Simulation summary

Formula & Symmetry & System & Method & Remark & Result \\
\hline
pristine β-Si3N4(0001) & - & surface N atom (bonded to 2 Si, and to Ta of the adsorbate; 0.2 Å below the adsorbate-free surface's top heavy atom) beside intact adsorbed TaCl5, 0.67 nm⁻² coverage & r²SCAN ΔSCF on r²SCAN+rVV10 geometries & its lab check passed, but had no case like this; the surface is metastable, as it has a lower form; partly dissociated, with a bond stretched by over 18% & initial-state contribution to the N 1s core-level shift relative to the substrate peak 1.42 eV \\
amorphous indium gallium zinc oxide with an atomic ratio of In:Ga:Zn = 1:4:1 & - & O atom (bonded to 1 In and 3 Ga; 2.77 Å from the defect) at an O vacancy holding two H (charge +2; as one H on metal and a hydroxyl; the missing O was bonded to 3 Ga and 1 Zn; nearest metals Ga at 1.8 Å, Ga at 2.0 Å, Ga at 2.4 Å, Zn at 2.7 Å and Ga at 3.5 Å) & HSE06 on r²SCAN geometries & such values missed their lab check; a learned potential made the glass & C_Q (e²qQ/h) of ¹⁷O 3.86 MHz \\
the reaction Si3H8* → SiH3SiHSiH3* + H* on Si-terminated TaSi2(10-12) precovered with 7.9 CH3O per nm² & - & 1.53 nm² cell & rev-vdW-DF2 & this method missed its lab check on clean surfaces' barriers; the surface itself rearranges; the layer rearranges into a lower form than its reference; an adsorbed state may be short-lived; it may split as it lands; the layer has a lower arrangement that the search missed; counts from the reactant's rearranged layer; the top may be too high, as its layer is in a higher form than the reactant's; the search may have missed a lower arrangement of the layer; may include a further rebuilding of the surface; getting through the layer probably has a higher barrier; only an estimate, as no saddle converged; further bonds break past the saddle & forward barrier Ea,fwd, referenced to the adsorbed reactant 1.52 eV \\
amorphous indium gallium zinc oxide with an atomic ratio of In:Ga:Zn = 1:3:2 & - & O atom (bonded to 2 Ga and 1 Zn at 1.84 to 1.97 Å), non-defective cell, melt-quench realization 6 & r²SCAN with semicore states & such values missed their lab check; a learned potential made the glass & C_Q (e²qQ/h) of ¹⁷O 4.89 MHz \\
(10-10) face of AlN with one F adsorbed on each topmost Al site and one H on each topmost N site & - & etch step *Al + *NH2 + HBr(g) → *Al-Br + NH3(g) (HBr turning NH2 into NH3; once the site has reacted with 1 HBr), A_cell = 0.93 nm² & r²SCAN+rVV10 & not checked against measurements; a higher saddle may lie on the way; a lower path may exist; includes the relief of any strain from the step before; the reference surface relaxed to a lower form; the saddle covers only a later part of the step & activation energy Ea with respect to the adsorbed reactant state 3.00 eV; transition-state energy relative to the separated reactants 2.57 eV \\
β-Ga2O3 & - & beryllium substituting for gallium complexed with calcium substituting for gallium, charge -1, at a 4-fold site of Ga and a 6-fold site of Ga, C1 symmetry, atom: the defect's Be, with 4 O as neighbours & HSE06 at r²SCAN's lattice & - & Einstein wavenumber ν̃_E in the stiffest direction with the remaining atoms held fixed 681 1/cm \\
Ir(111) (clean) & - & band of the scissor of CH2 bonded to two C (2 modes per cell) at the reacting site after the step Ru(EtCp)2 → C14H17Ru* + H* (Ru(EtCp)2 dissociates at a C-H bond of an ethyl's CH3), 1.0 nm² per periodic cell & DFT (PBEsol) & not checked against measurements; the product may have lower forms & IR intensity per cell from the dynamic dipole normal to the surface 2.6 km/mol \\
copper oxide (Cu2O) & #224 & magnesium substituting for copper, M_tot = 0 μ_B at q = +1, M_tot = 1 μ_B at q = 0 & DD-r²SCAN & it has rearranged away from the named sites; such barriers missed their lab check, and real ones can be far lower & Eb (Marcus), electron capture, q = +1 0.44 eV; classical hole trapping barrier from configuration-coordinate potential energy curves, defect charge 0 before capture 2.22 eV \\
SnF4 bulk phase & I4/mmm & etch reaction SnF4(s) + 3 NH3(g) → SnF(NH2)3(g) + 3 HF(g) & r²SCAN+rVV10 & - & overall energy of reaction per atom etched 3.61 eV \\
sapphire (Al2O3) & - & zirconium substituting for aluminum complexed with zirconium substituting for aluminum, charge -2, atom: O with 2 Al at 1.72 to 1.81 Å and 2 Zr at 2.11 to 2.13 Å, 2.1 Å from the defect & HSE06 ΔSCF on r²SCAN geometries & such values missed their lab check & O 1s core-level binding energy shift from the defect-free crystal -2.03 eV \\
gas-phase dissociative electron attachment e⁻ + MoCl(NCMe)2 → MoCl(NCMe)⁻ (rearranged) + MeCN & - & NCMe: acetonitrile & r²SCAN-D4//ωB97X-D3(BJ) & not checked against measurements & thermodynamic threshold energy at 0 K 0.60 eV \\
the gas-phase reaction MoO2Br2 + Si(NH2)(OSiH3)3 → MoO(OSi(OSiH3)3)(NH2)Br2 & - & second reactant: a molecular model of an amino group on oxide; surface modeled: silicon oxynitride & ωB97M-V//ωB97X-D3(BJ) & another of the model's groups binds in the highest saddle, which may lie too low & transmission coefficient κ (Eckart tunneling, highest TS, 100 °C) 1; transmission coefficient κ (Eckart tunneling, highest TS, 200 °C) 1; transmission coefficient κ (Eckart tunneling, highest TS, 300 °C) 1; transmission coefficient κ (Eckart tunneling, highest TS, 400 °C) 1 \\
O vacancy near the interface of amorphous SiO2 on monolayer MoS2 & - & 2-coordinate site (bonded to Si) in a-SiO2, 5.5 Å away from interface 2, electron chemical potential at the single-layer MoS2 VBM, O2 molecules as reservoir & r²SCAN+rVV10 & one site in one model; not converged with the cell's size; not checked against measurements & ΔEf, charge state +2 7.59 eV \\
Br transfer from adsorbed SiHBr3 to the Si/Ti-terminated C54-TiSi2(131) surface (unit cell with a < b < c) to give SiHBr2* and Br* & - & - & rev-vdW-DF2 & it probably has a faster way to split; further bonds break past the saddle & Br-Si bond length in the transition state (breaking bond) 2.45 Å; transition-state imaginary-mode wavenumber with immobile slab atoms, sign dropped 48 1/cm; q_Bader(ads) at the TS -0.43 e; zero-point energy contribution to the forward activation barrier -0.04 eV \\
zinc blende Al0.75Sc0.25N with P on 4.17% of the anion sites & - & zero stress, one Al36Sc12P2N46 special quasirandom structure (SQS) & HSE06 on r²SCAN+rVV10 geometries & this method missed its lab check & theoretical band gap Eg (counting any defect levels) 3.24 eV \\
homogeneous gas-phase protolytic reaction between Nb(CH3)3Cl2 and HCOOH producing Nb(HCOO)(CH3)2Cl2 and CH4 & - & - & r²SCAN-D4//ωB97X-D3(BJ) & the same calculation in ωB97M-V missed its lab check on transition metals' reaction enthalpies & enthalpy change of the reaction at 298 K -145.2 kJ mol⁻¹ \\
Ir_i in amorphous Ta3N5 & - & q = +1, mean over supercells & DFT (r2SCAN) & a learned potential made the glass; an electronic state is unsure & Bader atomic charge of Ir at the TS of the hop 0.43 e; total magnetic moment at the transition state of migration 0.0 Bohr magnetons; d_min(Ir–X), X = any atom, migration saddle point 2.08 Å; deformation energy of the glass at the diffusion transition state 2.21 eV \\
unmodified GaN (10-10) surface & - & ordered monolayer of the phosphonic acid C6H7O3P (R-PO(OH)2 → RPO3H* + H*, R = phenyl, H* on a surface anion), packing density 4.06 molecules/nm², 2 per supercell & rev-vdW-DF2 & this kind of calculation missed its lab check; such tilts were far too large; protons moved, so the layer isn't quite the equation's product & mean tilt angle θ of the tails relative to the surface normal 19 degrees \\
H3O⁺-assisted cleavage of the Si–N bond of Si(OH)3-NHSi(NH2)3 (a Si3N4 model cluster) by HF in water & - & 3 additional explicit water molecules, 1 M preassociated etchant, associative pathway & LC-ωPBE-D3(BJ)/SMD//B3LYP-D4 & this method missed its lab check & Gibbs free energy of the reactant complex relative to the separated reactants at 25 °C -47.2 kJ mol⁻¹; ΔG‡(TS1) vs. separated reactants (Si–F formation, 25 °C) -24.7 kJ mol⁻¹; relative Gibbs energy of intermediate 1 (adduct, 25 °C, separated reactants = 0) -33.8 kJ mol⁻¹; relative free energy of the second transition structure (H transfer) at 25 °C, with the sum of the isolated reactants set to zero -9.8 kJ mol⁻¹; ΔG of the second intermediate vs. separated reactants (adduct, 25 °C) -61.3 kJ mol⁻¹; relative Gibbs energy of TS3 (Si-N scission, 25 °C, separated reactants = 0) -50.9 kJ mol⁻¹ \\
loss of one Cl atom from adsorbed Al(C2H5)2Cl to the surface, forming Al(C2H5)2* and Cl*, on Al-terminated NiAl(100) & - & - & harmonic transition-state theory on r²SCAN+rVV10//rev-vdW-DF2 & the same calculation in rev-vdW-DF2 missed its lab check on barriers & log₁₀ of the forward rate constant kf (s⁻¹) at 200 °C 10.9; log₁₀ of the forward rate constant kf (s⁻¹) at 300 °C 11.2; log₁₀ of the forward rate constant kf (s⁻¹) at 400 °C 11.4; log10 of the reverse rate constant in s⁻¹ at 300 °C, per site at unit coverages 8.3; log10 of the reaction probability per gas-surface collision at 300 °C 0.0 \\
lead zirconium oxide (PbZrO3) & #55 & interstitial manganese atom & DFT (r2SCAN) & - & shortest Mn–O bond length, q = +4 1.86 Å; shortest Mn–O bond length, q = +3 1.88 Å; shortest Mn–O bond length, q = +2 1.89 Å; shortest Mn–O bond length, q = +1 1.97 Å; shortest Mn–O bond length, q = 0 2.00 Å; shortest Mn–O bond length, q = -1 2.09 Å \\
hafnium nitride (HfN) & #225 & In_i diffusion & RPBE on r²SCAN geometries & not checked against measurements & migration barrier in all three dimensions 3.06 eV; highest saddle-point energy along the In diffusion path relative to bulk In 15.57 eV; energy of the true interstitial relative to the lowest-energy configuration, in which it occupies a host site 2.70 eV; diffusion barrier between interstitial sites, excluding paths that rest on a host atom's site 0.37 eV \\
amorphous In-Ga-Zn oxide (In:Ga:Zn = 3:1:1) & - & O atom (neighbours Zn at 1.90 Å (which has 4 O), In at 2.15 Å (5 O), Zn at 2.17 Å (4 O), In at 2.20 Å (5 O); 2.13 Å from the defect) at an O vacancy holding one H (charge +1; as H on metal; the missing O was bonded to 2 In and 2 Zn; nearest metals Zn at 1.5 Å, In at 2.2 Å, In at 2.3 Å, Zn at 2.3 Å and Zn at 3.4 Å) & LAK ΔSCF on r²SCAN geometries & not checked against measurements; a learned potential made the glass; without the cell's charged background, about 0.2 eV higher per unit of positive charge & ΔBE(O 1s) relative to the O mean in the defect-free film -0.71 eV \\
F migration along the hcp Ru (20-21)[1-210] symmetric tilt GB & - & - & DFT (r2SCAN) & this method missed its lab check & excess energy of F on a substitutional site over the most favorable F configuration there 0.00 eV; ΔE(F_Ru–V_Ru) vs. the lowest-energy F configuration there 1.13 eV; relative stability of the F interstitial (energy above the lowest-energy F state there) 1.33 eV \\
the second intermediate in the aqueous cleavage of the Si-O bond of SiF3-OAl(OH)3⁻ (a cluster model of a silicate of Al) by HF & - & 3 further explicit waters, etchant at 1 mol/L, associative path; at this point: adduct & B3LYP-D4/C-PCM & - & length of the Si–O bond to the leaving group 1.694 Å \\
one NO molecule + free-standing holey graphene (six-atom ring vacancy, 6 rim atoms each decorated with a single H) & - & chemisorbed & rev-vdW-DF2 on r²SCAN+rVV10 geometries & bonds of the sheet break open; the molecule pulls one of the sheet's atoms from its place; one such state, which may not be the lowest & total magnetic moment 0.98 Bohr magnetons \\
amorphous Ga-Zn mixed oxide with a molar Ga-to-Zn ratio of 5:1 & - & Ga atom (bonded to 5 O; 3.70 Å from the defect) at an O vacancy holding one H (charge -1; as H on metal; the missing O was bonded to 3 Ga and 1 Zn; nearest metals Ga at 1.6 Å, Ga at 1.7 Å, Ga at 2.3 Å, Zn at 2.6 Å and Ga at 3.4 Å) & LAK on r²SCAN geometries & such values missed their lab check; a learned potential made the glass; metals trap two of the electrons & ⁷¹Ga quadrupole coupling constant (C_Q) 20.7 MHz \\
Co & Fm-3m & kink in the A step (close-packed, with a square microfacet) on the (111) surface, unreconstructed, from the vicinal (659) surface with kinks 8.6 Å apart and terraces 8.1 Å wide, mean over the Co atoms with 10 neighbours within 2.94 Å & DFT (PBEsol) & - & outward displacement from the bulk position normal to the vicinal surface 0.04 Å; mean bond strain with respect to the bulk crystal -0.1 %; occupied d-band center relative to the Fermi level -2.14 eV; site-resolved magnetic moment 1.69 Bohr magnetons \\
SiH2(NEt2)2 adsorbed on a free monolayer of WS2 & - & associative (non-dissociative) adsorption at 0.72 nm⁻² & r²SCAN+rVV10 & - & energy cost of deforming the surface to its adsorbed geometry 0.00 eV; molecular deformation energy on adsorption 0.07 eV; adsorbate-slab interaction energy, excluding deformation energies -0.74 eV; dispersion component of the adsorption energy from the nonlocal correlation functional -0.60 eV \\
rhombohedral LiNbO3 & #161 & ruthenium substituting for niobium & hybrid DFT (HSE06) & less sure for a partly filled d or f shell; the host's gap is unsure & (3−/2−) defect level below the bottom of the conduction band 1.06 eV \\
a-SiO2 surface, OH coverage 4.1 nm⁻² & - & reaction O-H* + O-Mn(iPr-amd)* → (O)2Mn* + HiPr-amd (later ligand exchange; following O-H* + Mn(iPr-amd)2 → O-Mn(iPr-amd)* + HiPr-amd; the grafted Mn is bonded to one O and one OH of the surface; iPr-amd = N,N'-diisopropylacetamidinato), in-plane supercell area 1.45 nm² & r²SCAN+rVV10 & not checked against measurements; one patch of a glass that a learned potential made & overall reaction energy to separated products, best site found 0.98 eV \\
amorphous In-Ga mixed oxide with a molar In-to-Ga ratio of 1:5 & - & O atom (bonded to 1 In and 2 Ga; 3.09 Å from the defect) at interstitial H (charge -1; as a hydroxyl; nearest metals Ga at 2.6 Å, Ga at 2.7 Å, Ga at 2.8 Å, Ga at 2.9 Å and Ga at 3.0 Å) & DFT (r2SCAN) & not checked against measurements; a learned potential made the glass; metals trap two of the electrons, and in HSE06 such forms are almost never as stable as charge +1; includes a lasting rearrangement of the glass; without the cell's charged background, about 0.2 eV higher per unit of positive charge; with the core hole its sign may differ & initial-state O 1s binding energy relative to the average for oxygen in the defect-free film -0.15 eV; initial-state contribution to the O 1s binding energy shift, referenced to the same atom with no defect present -0.37 eV \\